[DD-PBE0 on HSE06 geometries] monoclinic hafnium(IV) oxide (P2_1/c), S(O)-Y(Hf) associate, charge 0, spin 1/2, on the O site with 3 Hf at a mean 2.08 Å, about C1 symmetry, nucleus: Hf with 6 O at 2.07 to 2.19 Å and 1 S at 2.46 Å, 2.46 Å from the atom with the most spin (remark: this charge is never the stable one): N↑ − N↓ in the atom's Voronoi cell = -0.001 electrons